Simulation summary

AlN, hydrogen interstitial next to a scandium-on-aluminum substitution (H_i–Sc_Al), charge 0, spin 1/2, about Cs symmetry, nucleus: N with 4 Al at 1.89 to 1.93 Å and 1 H at 2.09 Å, 2.09 Å from the atom with the most spin, mean of 2 alike by r²SCAN on HSE06 geometries (remark: this charge is never the stable one) => ¹⁴N quadrupole coupling constant e²qQ/h 0.24 MHz, net unpaired spin inside the atomic Voronoi polyhedron 0.071 electrons
(111) face of bare silver, ordered monolayer of the phosphonic acid C6H2F5O3P (R-PO(OH)2 → RPO3H* + ½ H2, R = pentafluorophenyl) by rev-vdW-DF2 (remark: not checked against measurements; a small difference, which magnifies errors) => differential reaction energy per molecule from 2.78 to 3.47 molecules/nm² (negative = favorable) -1.9 eV, differential reaction energy per molecule from 3.47 to 3.97 molecules/nm² (negative = favorable) -1.6 eV
GaN(0001), with NH2 on three in four of the top Ga atoms and NH3 on the rest, after replacing 1.0 NH2 per nm² by Cl, reaction NH2(surface) + HCl(g) → Cl(surface) + NH3(g), 1.05 nm² cell by RPBE//r²SCAN+rVV10 (remark: not checked against measurements; the polar slab has an unscreened field) => mean reaction energy between zero coverage and this coverage -1.26 eV
O vacancy in amorphous In–Zn–O with a cation ratio In:Zn of 1:2, per-site values, averaged by HISS (remark: a learned potential made the glass; not checked against measurements; leaves out sites that trap nothing, so probably too deep for the whole film; some of its traps are shallow in r2SCAN, and may ionise in a larger cell) => Ec − ε(2+/0) 0.01 eV
gas-phase reaction MoOF4 + cyclo[CH2SiH2CH2SiH2] → MoO(CH2SiH2CH2SiH2F)F3, second reactant: a molecular model of a carbosilane ring of two Si; surface modeled: a low-k organosilicate by ωB97X-D3(BJ) (remark: the new group bends back onto the metal, which a surface may not allow) => r(Mo···F) in the product (cleaved bond) 2.61 Å, MBO(Mo···F) for the cleaved bond in the product 0.13, Mayer bond order (MBO) of the newly formed Si–F bond in the product 0.93
α-Ga2O3:Ce (R-3c) with Ce_Ga on 6.25% of Ga sites, 2.6×10²¹ cm⁻³, neutral dopants arranged periodically, fixed undoped r2SCAN cell, without spin-orbit interaction by HSE06 on r²SCAN geometries (remark: not checked against measurements; the valence band edge is ill-defined) => calculated mean energy of the second-lowest majority-spin impurity band in the gap above the valence band edge 3.72 eV, calculated onset of the second-lowest majority-spin impurity band in the band gap above the VBM 3.71 eV, calculated E_top − E_VBM of the second-lowest majority-spin impurity band in the gap 3.72 eV, filled fraction of the second-lowest in-gap impurity band (majority spin) 100 %, Ce-projected weight of the second-lowest majority-spin impurity band within the bandgap 98 %, projected weight on the cerium dopant's neighbours of the second-lowest majority-spin impurity band in the band gap 1 %
Si(100)-(2×1), with one F on each dimer atom, one impact of a neutral 50 eV Ar atom, incident at 75° from the normal, on a line that passes 0.63 Å from F 1.5 Å above the top and 1.83 Å from F 1.5 Å above the top, slab at 0 K, depths below the host's highest atom, negative above it by r²SCAN molecular dynamics (remark: one trajectory, not a mean) => ΔPE at 142.5 fs 16.31 eV, ΔPE at 183.2 fs 18.14 eV, ΔPE at 556.9 fs 13.54 eV
La2O3(0001) (hexagonal, bare surface), top La atom (originally bonded to 6 O) carrying 3 acnac (the surface has 3 H on its O atoms; acnac = 4-iminopent-2-en-2-olate), surface unit cell of 1.20 nm² by r²SCAN+rVV10 (remark: a state may be metastable; crowded by its periodic images) => Bader charge on La 2.15 e, Q_Bader(ligands, total) -2.46 e, outward displacement of the La atom 0.32 Å, smallest bond length linking the lanthanum atom to the surface 2.25 Å, number of remaining La–surface bonds 3
H interstitial near the Si(001) interface with Al2O3, 0.8 Å inside a-Al2O3, from interface 2, the lower Si(001)/a-Al2O3 interface, bonded to 1 O in the +1 charge state and to 1 Si in the -1 state by HSE (remark: one site in one model; its depth differs with its charge; this method missed its lab check) => ε(+1/-1) − E_VBM, Si 0.23 eV, energy from the +1/-1 defect level up to the conduction band minimum of silicon 0.90 eV, (+1/-1) charge transition level above the a-Al2O3 VBM 3.60 eV, CTL (+1/-1) depth below the a-Al2O3 CBM 1.84 eV
amorphous SiO2 surface carrying 4.1 × 10¹⁴ OH/cm², band of the C-C stretch of CH3 bonded to C (mixed with the N-C stretch of CH2 bonded to C and N; the lower in wavenumber of 2 such; one mode per cell) at the reacting site before the step O-H* + (O)2Hf(NEtMe)2* → (O)3Hf(NEtMe)* + HNEtMe (earlier: Hf(NEtMe)4 binds at O-H and loses NEtMe as HNEtMe, then the grafted group loses NEtMe as HNEtMe to another O-H), 1.5 nm² supercell by r²SCAN+rVV10 (remark: one small patch, and a learned potential made the glass) => mean bond distance of the stretching bonds 1.524 Å, longitudinal interatomic force constant (Cartesian IFC) of the bond 17.7 eV/Å², fraction of the band's vibrational character from the assigned motion 29 %
antipolar Pbca-ZrO2 with 6.25% of the host cations replaced by scandium and 3.12% by tungsten, relaxed lattice parameters and positions (zero stress), one Zr29Sc2WO64 SQS, no configurational averaging by r²SCAN (remark: not checked against measurements) => calculated bandgap energy (counting any defect levels) 2.99 eV
amorphous 10:1:1 indium-gallium-zinc oxide, O atom (bonded to 2 In, 1 Ga and 1 Zn; 3.03 Å from the defect) at an O vacancy (charge 0; the missing O was bonded to 3 In and 1 Ga; nearest metals Ga at 1.7 Å, In at 1.9 Å, In at 2.4 Å, In at 2.9 Å and In at 3.5 Å) by HSE06 on r²SCAN geometries (remark: such values missed their lab check; a learned potential made the glass) => ¹⁷O quadrupole coupling constant (C_Q) 3.29 MHz
monoclinic HfO2, lithium interstitial next to an yttrium-on-hafnium substitution (Li_i–Y_Hf), charge -1, spin 1/2, about C1 symmetry, nucleus: Hf with 7 O at 2.08 to 2.26 Å, 3.21 Å from the atom with the most spin by PBEsol on HSE06 geometries (remark: hardly checked against measurements for such a metal; this charge is never the stable one; the orbital term is left out, and may be large; the isotropic part lacks core polarization) => A_iso(¹⁷⁷Hf) -8.85 MHz, ¹⁷⁷Hf anisotropic hyperfine parameter b (A∥ = a + 2b) 5.39 MHz
CH3OH* dissociation to CH3O* and H* on the Rh(211) surface with 1.7 preadsorbed EtCp ligands per nm², 1.78 nm² surface supercell by r²SCAN+rVV10//rev-vdW-DF2 (remark: not checked against measurements; the slab's lower magnetic state isn't used) => ΔE of reaction with adsorbates at infinite separation -0.60 eV
ZnTe (F-43m) with N on 3.12% of the Te sites (5.6×10²⁰ cm⁻³), periodic array of neutral dopants, at the undoped r2SCAN+rVV10 lattice, no spin-orbit coupling by r²SCAN (remark: the same calculation in HSE06 missed its lab check) => calculated change in Eg with doping (host-like valence edge to host-like conduction edge) -0.448 eV
GaAlAs2 (P-4m2) with Mg on 12.5% of the Ga sites (1.4×10²¹ cm⁻³), ordered alloy, periodic array of neutral dopants, at the undoped r2SCAN lattice, no spin-orbit coupling by TASK on r²SCAN geometries (remark: not checked against measurements) => E_VBM − EF (pristine host, rigid bands, equal hole concentration) 0.296 eV, rigid-band density of states at the Fermi level of the undoped host at the same hole concentration 7.4e+21 per eV per cm³
corundum (Al2O3), yttrium-on-aluminum substitution next to a gallium-on-aluminum substitution (YAl–GaAl), charge -1, spin 1/2, about C1 symmetry, nucleus: O with 3 Al at 1.83 to 1.97 Å and 1 Ga at 1.88 Å, 1.88 Å from the atom with the most spin by HSE (remark: this charge is never the stable one) => ¹⁷O A-tensor eigenvalue of smallest magnitude -53.4 MHz, intermediate-magnitude principal value of the ¹⁷O hyperfine tensor -53.5 MHz, oxygen-17 hyperfine interaction tensor eigenvalue farthest from zero -70.9 MHz, core-polarisation term of the isotropic ¹⁷O HFCC 3.52 MHz
bilayer with ZrS2 below and HfSSe above, AbC BaC stacking, HfSSe layered S-Hf-Se from the bottom, stacking listed bottom to top, anions in uppercase, layers strained to a common in-plane lattice constant by optB86b-vdW (remark: not checked against measurements) => calculated bandgap energy 0.39 eV
amorphous InGaZnO4 surface carrying 6.9 × 10¹⁴ OH/cm², band of the antisymmetric W-O stretch of O bonded to Ga and W (mixed with the Ga-O stretch of O bonded to Ga and W; one mode per cell) at the reacting site after the step O-H* + O-WF5* → (O)2WF4* + HF (earlier: WF6 binds at O-H and loses F as HF), 1.2 nm² supercell by r²SCAN+rVV10 (remark: such values missed their lab check in r2SCAN+rVV10; one small patch, and a learned potential made the glass; the product may have lower forms) => harmonic wavenumber 808 cm-1, harmonic frequency of the deuterated isotopologue (D replacing H) 808 cm-1
tetragonal GaAlSb2 (P-4m2, #115), copper-on-gallium substitution (CuGa), atomically ordered alloy by HSE (remark: this method missed its lab check) => highest stable defect charge state 0.00 e, lowest stable charge state -2 e
bilayer of BiTeBr (Te-Bi-Br from the bottom) with its upper layer shifted 5/6 of the cell's long diagonal from AbC CaB stacking, site labels read bottom to top with capitals for anions, AbC AbC stacking at 1/3 by r²SCAN+rVV10 (remark: not checked against measurements) => E_rel (reference: AbC AbC stacking) 57.01 meV per unit cell, distance from the top atomic plane of the lower layer to the bottom atomic plane of the upper layer 3.643 Å, ΔV (top vacuum − bottom vacuum) -1573.8 mV
clean Si0.5Ge0.5(001)-2×1, strained to the lattice of Si (−2.0%), reaction AsH3(g) → AsH2* + H* (dissociative adsorption; AsH2 goes to the Si atom and H to the Ge atom) at the two atoms of one dimer (bare Si and bare Ge), 2.36 nm² cell by rev-vdW-DF2//r²SCAN+rVV10 (remark: not checked against measurements; one random arrangement of the alloy) => adsorption energy before reaction (negative if bound) -0.78 eV, energy change on going from the separated reactants to the product -1.64 eV
transition state of the gas-phase protolysis Ru(CH2CHCH2)2(cod) + HI → Ru(CH2CHCH2)(cod)I + CH3CHCH2, singlet path, step 2 of 2; cod: 1,5-cyclooctadiene by ωB97X-D3(BJ) => Ru–C distance (bond broken in the reaction) 2.19 Å, Mayer bond order of the reaction's scissile Ru–C bond 1.30, H–I distance (bond broken in the reaction) 2.92 Å, Mayer bond order of the reaction's scissile H–I bond 0.00, Ru–I separation for the bond created by the reaction 4.05 Å, Mayer bond order for the ruthenium–iodine bond established in the course of the reaction 0.20
(111) face of germanium with one chlorine atom chemisorbed on each outermost atom, band of the Ge-Cl stretch of Cl bonded to Ge (9 modes per cell), 1.2 nm² supercell by r²SCAN+rVV10 => mean bond distance of the stretching bonds 2.156 Å, longitudinal interatomic force constant (Cartesian IFC) of the bond 13.4 eV/Å²